formula & symmetry & functional & enthalpy of mixing ΔH_mix from the C2/m end members CoV2S4 and CoMn2S4 [meV per atom] & Poisson's ratio (Hill) & longitudinal acoustic velocity (polycrystalline average) [km/s] & transverse wave speed cT in a polycrystalline solid [km/s] & θD^el [K] \\
\hline
CoMnS4V & Cm, monoclinic & GGA-PBEsol & -17.35 & 0.230 & 6.849 & 4.056 & 564.3 \\